Task: estimate the LAK result for GaHf$_2$N [P6$_3$/mmc] (uniaxially strained by +1% along [1$\bar{1}$00]).
Answer: density of states within about 0.2 eV of the Fermi energy 0.288 states/eV per atom

Task: estimate the HSE06 result for CuPt4 [I4/m] (+1.6% biaxial strain in the (001) plane, other dimensions held).
Answer: density of states within about 0.2 eV of the Fermi energy 0.631 states/eV per atom, E(ε) − E(0) 10.76 meV/atom and mean in-plane stress (negative in compression) 7.111 GPa